Calculations on the gas-phase reaction Ru(C2H5)Cp(CO)2 + SiF(OSiH3)3 → RuCpF(CO)2 + Si(OSiH3)3(CH2CH3) (second reactant: a molecular model of a fluoride; surface modeled: silica) with ωB97X-D3(BJ) yield a 298 K reaction entropy at 1 bar of 13.1 J/(mol K) and a ΔZPE of reaction of -3.3 kJ/mol.
With HSE06 on r2SCAN geometries, we obtain for SiO2 [P3121] (α-quartz structure, in hydrostatic tension) (remark: the structure may change to another form before the highest stress; on a coarse k-mesh that may miss the band edges) an energy gap E$_{g}$ at the strain of maximum r2SCAN stress of 3.04 eV.